W2Mo2S3Te5 in Pm by optB88-vdW => electron effective mass 0.73 electron masses
PdHgSi2 in Cmcm, #63 by r²SCAN => calculated band gap 0.00 eV